First-principles data

When CaP(112̄0) surface (P6̄2m) (terminated by Ca over 2 Ca and 6 P, from the bulk band edges) is calculated with DFT-HSE06 (remark: The ionisation energy lies outside the usual range, so it may be wrong), the electron affinity is 0.90 eV.
When CaZn₂F₆(101̄0) surface (P3̄1m) (terminated by 2 F over Zn, from the bulk band edges) is calculated with DFT-r2SCAN, the electron affinity is 2.56 eV.